Simulation summary

## PF2* -> PF* + F* on δ-Ni2Si(100) with Ni termination, in the b < a < c setting
rev-vdW-DF2 results
P-F distance in the transition state (breaking bond): 1.98 Å
magnitude of the transition state's imaginary frequency (rigid slab): 239 cm-1
net Bader charge on the adsorbate in the transition state: -0.53 e
zero-point correction to the forward barrier: -0.03 eV

## amorphous Al2O3 with 7.2 OH per nm², reaction [C5H7O2]* + Mo(NtBu)2(NMe2)2 → NMe2* + [C5H7O2]Mo(NtBu)2(NMe2)* (Mo(NtBu)2(NMe2)2 = bis(tert-butylimido)bis(dimethylamido)molybdenum) at a full inhibitor layer of acetylacetone (enol) (bound by Hacac + OH* → C5H7O2* + H2O; 3.6 per nm²), less one molecule per cell,, 1.11 nm² cell
rev-vdW-DF2//r2SCAN+rVV10 results
remark: not checked against measurements; one patch of a glass that a learned potential made; the slab has a lower form
reaction energy (from the separated reactants to the adsorbed products): 0.77 eV

## reaction MgHCl(g) → MgH(g) + Cl(g)
r2SCAN-D4//ωB97X-D3(BJ) results
remark: not checked against measurements
bond dissociation energy at 0 K: 4.82 eV

## a-SiO2 with OH:Si = 1:6 (Si36O75H6 cell), one Ar atom, closest guest–host pair Ar···O at 2.69 Å, in one cell's bottleneck, bounded by a ring of 7 Si plus 7 O and centred 2.17 Å from the nearest atom of the glass without the guest
PBE0-D3(BJ) on r2SCAN+rVV10 geometries results
remark: not checked against measurements; the glass is a bond-switching model
barrier to permeation (highest point of the easiest path through the glass, relative to the free gas): 1.01 eV
barrier to diffusion (highest point of the easiest path through the glass, relative to the lowest site): 1.27 eV

## Mo(110), with half a layer of O in threefold hollows (2×1), after adsorbing 14.3 F per nm², removal of one surface atom as MoF(g), 1.12 nm² cell
rev-vdW-DF2//r2SCAN+rVV10 results
remark: not checked against measurements; a rebuilt layer, which a real surface needn't reach; an upper bound
removal energy (at the easiest site found, with any ligands taken from the surface): 6.10 eV

## Cl adatom on free-standing monolayer MoSi2N4
rev-vdW-DF2 results
remark: not checked against measurements
binding energy of the free neutral atom to the sheet (positive if bound): 1.58 eV

## free-standing ZrO2 slab (parent phase: monoclinic P21/c, orientation: (111), cation layers: 8), clean surface
r2SCAN on r2SCAN+rVV10 geometries results
remark: not checked against measurements
surface energy (mean of both faces): 1.34 J/m²
energy relative to the bulk monoclinic (P21/c) phase: 258.3 meV per cation
magnitude of the difference between its faces' vacuum levels: 0.00 eV

## elementary step TiBr4* + AlCl3* → AlBrCl3* + TiBr3* on the Al-terminated (110) surface of γ-TiAl
r2SCAN+rVV10//rev-vdW-DF2 results
remark: this method puts whole depositions too far uphill; the energy of spin polarization is rev-vdW-DF2's; the slab's lower magnetic state isn't used
reaction energy (each species adsorbed separately): 0.68 eV

## HfO2:Ce (Pca2₁, Ce on 6.25% of cation sites), in-plane cell vectors of the polar phase's (111) plane scaled by -1% biaxial strain, own orientation of lowest energy, one special quasi-random Hf30Ce2O64 cell
LDA results
remark: not checked against measurements
shortest edge of the pseudocubic cell: 4.992 Å
middle edge of the pseudocubic cell: 5.016 Å
longest edge of the pseudocubic cell: 5.173 Å

## Zn(C2H5)2(ads) → Zn(C2H5)(ads) + C2H5(ads) on Cl-covered Rh(111), initial Cl coverage 6.0 atoms nm⁻², slab cell with a surface area of 1.01 nm²
rev-vdW-DF2 results
remark: this method missed its lab check on clean surfaces' barriers
activation barrier from the adsorbed reactant: 0.06 eV

## bare Co(0001) surface, reaction Ru(C6H6)(chd) → C12H13Ru* + H* (by C-H scission; Ru(C6H6)(chd) = (benzene)(1,3-cyclohexadiene)ruthenium), in-plane cell area 0.84 nm²
RPBE//r2SCAN+rVV10 results
remark: r2SCAN+rVV10 missed its lab check on barriers; a higher saddle may lie on the way; crowded by its periodic images; the adsorbed molecule has a nearly broken bond
activation barrier (from the adsorbed state): 1.12 eV

## water-solvated Si(NH2)(OH)2-NH2, reactant, before attack at the bond written as a dash
B3LYP-D4/C-PCM results
Si-N distance (bond to the leaving group): 1.702 Å

## 4H-SiC, carbon–silicon divacancy (V_C–V_Si), 4H polytype, C(h) and Si(h) sites, q = +1, S = 3/2, ~C_3v
HSE06 results
remark: such values missed their lab check; a state with opposed spins is lower; not HSE06's ground state; not corrected for spin contamination
zero-field splitting D (spin-spin part only): 1461 MHz
size of the zero-field splitting E (spin-spin part only): 0.00 MHz

## the product complex of the gas-phase protolysis Mo(CH2CHCH2)Cp(CO)2 + HCl → Mo(CH2CHCH2)Cl(CO)2 + CpH, singlet
PW6B95-D3(BJ)//ωB97X-D3(BJ) results
remark: not checked against measurements
enthalpy at 298 K relative to the separated reactants: 23.8 kJ/mol

## niobium osmium boride (Nb2OsB2) (#128), r²SCAN geometry
LAK + Boltzmann transport with a constant mean free path results
remark: not checked against measurements
transverse orbital magnetoresistance Δρ/ρ (averaged over three axes, with field times mean free path at 100 T nm): 3.6 %
transverse orbital magnetoresistance Δρ/ρ (averaged over three axes, with field times mean free path at 1000 T nm): 86 %
longitudinal orbital magnetoresistance Δρ/ρ (averaged over three axes, with field times mean free path at 100 T nm): 1.8 %
longitudinal orbital magnetoresistance Δρ/ρ (averaged over three axes, with field times mean free path at 1000 T nm): 28 %

## interstitial O in amorphous In-Ga-Zn oxide (In:Ga:Zn = 4:1:1), at a site where it rests at charge 0 as a peroxide ion, with O bonded to In at 2.12 Å, In at 2.29 Å, and O bonded to Ga at 2.07 Å, In at 2.17 Å, In at 2.49 Å, Fermi level at the conduction band minimum, against ½O2
HSE06 results
remark: a learned potential made the glass; not checked against measurements, and a related check on crystals missed; a single hole may be bound too weakly; one site in one model
formation energy (charge -1): 0.20 eV

## Si3Ge (P-4m2) with P on 3.12% of the Ge sites (3.8×10²⁰ cm⁻³), ordered alloy, periodic array of neutral dopants, at the undoped r2SCAN lattice, no spin-orbit coupling
HSE06 on r2SCAN geometries results
remark: not checked against measurements; the sampled k-points may miss some valleys
Fermi level above the conduction band edge: 0.300 eV

## B-substituted wurtzite Al0.67Sc0.33N (8.33% cation-site substitution), (0001)-oriented film at +3% biaxial strain, single Al28Sc16B4N48 special quasirandom structure
r²SCAN results
remark: not checked against measurements
longitudinal sound speed along c at open circuit: 7.98 km/s

## one Zn atom on free-standing monolayer 1T-PtSe2 with one Se vacancy in the upper face, where it lands from above, in a periodic sheet of 47 atoms
r2SCAN+rVV10 results
highest filled level relative to the vacuum (on the atom's side): -5.33 eV
lowest empty level relative to the vacuum (on the atom's side): -4.78 eV

## atomistic model 2 of SiO2 on the basal planes of 4H-SiC, C atom (bonded to 4 Si at 1.81 to 1.99 Å; 1.8 Å from the defect's centre; 1.2 Å into the 4H-SiC from the interface at the Si face (0001) of 4H-SiC) at a Si dangling bond (backed by three C) (charge +1; 1.1 Å into the 4H-SiC from the interface at the Si face (0001) of 4H-SiC) in a stack
r2SCAN ΔSCF on HSE06 geometries results
remark: atoms' shifts narrowly missed their lab check; one small model of the interface
core-level C 1s binding-energy shift (relative to the mean line inside the 4H-SiC without the defect): 1.17 eV

## β-ZrF4(100), reaction ZrH3* + F* → Zr vacancy + ZrH3F(g) at a top Zr atom (originally bonded to 6 F), 1.54 nm² cell
RPBE//r2SCAN+rVV10 results
remark: not checked against measurements
desorption energy of the etch product: 1.25 eV

## gas-phase ion-pair formation e⁻ + Zn(nPr) → Zn⁺ + nPr⁻ + e⁻
B2GP-PLYP-D3(BJ)//ωB97X-D3(BJ) results
remark: not checked against measurements
thermochemical threshold energy at 0 K: 9.89 eV

## c-Si, Te–C defect pair (Te_Si–C_i), net charge +2 e
r²SCAN results
remark: such values missed their lab check; one k-point can split like atoms by about 0.3 eV; the frozen core may make Si's shifts 10 to 20% too large
initial-state Si 2p binding-energy shift from the perfect crystal (one atom 3.8 Å from the defect's centre, the higher in value of 2 sorts there): 1.25 eV
initial-state Si 2p binding-energy shift from the perfect crystal (one atom 4.0 Å from the defect's centre, the lower in value of 2 sorts there): 0.99 eV
initial-state Si 2p binding-energy shift from the perfect crystal (one atom 4.0 Å from the defect's centre, the higher in value of 2 sorts there): 1.11 eV
initial-state Si 2p binding-energy shift from the perfect crystal (one atom 4.1 Å from the defect's centre): 0.32 eV
initial-state Si 2p binding-energy shift from the perfect crystal (one atom 4.3 Å from the defect's centre): 0.45 eV
initial-state Si 2p binding-energy shift from the perfect crystal (one atom 4.5 Å from the defect's centre): 1.01 eV

## Cu2O(100) with 5.6 bridging OH per nm² (a model of copper's native oxide), reaction Hf(NMe2)4 → Hf(NMe2)3* + NMe2* (Hf(NMe2)4 = tetrakis(dimethylamido)hafnium) at a full inhibitor layer of bis(dimethylamino)dimethylsilane (bound by SiMe2(NMe2)2 + H* → SiC4H12N* + C2H7N; 1.4 per nm²), less one molecule per cell,, 1.43 nm² cell
HSE06-D3(BJ)//r2SCAN+rVV10 results
remark: not checked against measurements; in the adsorbed product the ligand only bridges to the surface
reaction energy (from the separated reactants to the adsorbed products): -1.51 eV